DFT results

According to r2SCAN molecular dynamics, the recoil ejection of F from the surface of hydrogen-terminated silicon (111) surface (one H per topmost atom) after replacing 2.6 hydrogen atoms per square nanometer with fluorine (individual trajectory of fluorine recoiling perpendicularly outward from the very top of the slab, initial kinetic energy 6.659 eV, 1 F–Si bond to the surface, 0 K, 1.15 nm² cell) has a rise of the F (at 6.87 fs) of 0.53 Å, a rise of the F (at 15.18 fs) of 1.06 Å, a rise of the F (at 24.18 fs) of 1.52 Å, a rise of the F (at 36.18 fs) of 2.00 Å, a rise of the F (at 51.18 fs) of 2.51 Å and a rise of the F (at 67.68 fs) of 3.00 Å.
According to r2SCAN molecular dynamics, the recoil ejection of F from the surface of fluorinated α-Al2O3(1-102), with 8.2 terminal F and 8.2 bridging F per nm² (kick along the outward normal to the F atom, which has 1 F-Al bond to the surface and lies 0.01 Å below the highest atom, 1.22 nm² cell at 0 K, one trajectory after a recoil of 8.636 eV) has a rise of the F (at 6 fs) of 0.53 Å, a rise of the F (at 13.19 fs) of 1.06 Å, a rise of the F (at 20.64 fs) of 1.50 Å, a rise of the F (at 32 fs) of 2.02 Å, a rise of the F (at 46.33 fs) of 2.54 Å and a rise of the F (at 63.42 fs) of 3.06 Å.
At the r2SCAN molecular dynamics level, the recoil ejection of F from the surface of initially bare TiN(100), then modified (N replaced by 3 F: 5.6 per nm²) (kick along the outward normal to the F atom, which has 1 F-Ti bond to the surface and lies 0.02 Å below the highest atom, 0.71 nm² cell at 0 K, one trajectory after a recoil of 8.328 eV) (remark: the fragment may still share charge with the slab where its flight was stopped) shows a rise of the F (at 5.93 fs) of 0.54 Å, a rise of the F (at 12.25 fs) of 1.07 Å, a rise of the F (at 18 fs) of 1.51 Å, a rise of the F (at 25.59 fs) of 2.02 Å, a rise of the F (at 33.98 fs) of 2.51 Å and a rise of the F (at 44.7 fs) of 3.07 Å.
According to r2SCAN molecular dynamics, the recoil ejection of F from the surface of (2×1)-reconstructed Si0.5Ge0.5(100) surface with one H bonded to each dimer atom and 4.9 HF per nm² added afterward (individual trajectory of fluorine recoiling perpendicularly outward from the very top of the slab, initial kinetic energy 7.923 eV, 1 F–Si bond to the surface, 0 K, 1.22 nm² cell) has a rise of the F (at 6.27 fs) of 0.53 Å, a rise of the F (at 13.78 fs) of 1.06 Å, a rise of the F (at 22.68 fs) of 1.56 Å, a rise of the F (at 33.18 fs) of 2.03 Å, a rise of the F (at 46.68 fs) of 2.52 Å and a rise of the F (at 63.18 fs) of 3.04 Å.